DFT results

We ran LDA on a two-dimensional crystal of arsenic trioxide (As2O3) in P2_1, No. 4 (2 layers) and found that its ionization potential is 6.17 eV.